First-principles data

Compound & Symmetry & Method & Remark & Magnetic moment [μB/atom] \\
\hline
TaNi2Te3 & P21/m, #11 & r²SCAN+rVV10 & the magnetic order is undecided & 0.08 \\
SrBe2As2 & P-3m1 & r²SCAN+rVV10 & - & 0.00 \\
CsW3O9 & P6/mmm & r²SCAN+rVV10 & - & 0.00 \\
FeAsF6 & R3, #146 & r²SCAN+U & - & 0.00 \\
BAsF6 & R-3 & DFT-r2SCAN & - & 0.00 \\
ScBeAsSe & P3m1 & DFT-r2SCAN & - & 0.00 \\
ScN6 & P63/m, #176 & DFT-r2SCAN & - & 0.00 \\
Na2TiN2 & C2/c & DFT-r2SCAN & - & 0.00 \\
GaNbGe & Fdd2, #43 & DFT-r2SCAN & - & 0.00 \\
tin monoxide (SnO) & Pbca, #61 & DFT-HSE06 & - & 0.00 \\
GaInTe2 & Pm, #6 & HSE06+D3 & - & 0.00 \\
Ba2IrTaO6 & Fm-3m & r²SCAN+rVV10 & - & 0.00 \\
MgLaGeH & P4/nmm, #129 & DFT-HSE06 & - & 0.00 \\
Tl2Hg3SeS3 & Cc & r²SCAN+rVV10 & - & 0.00 \\
HgCu2SiSe4 & I-42m, #121 & DFT-r2SCAN & - & 0.00 \\
GaLi2BO4 & I-4, #82 & DFT-HSE06 & - & 0.00 \\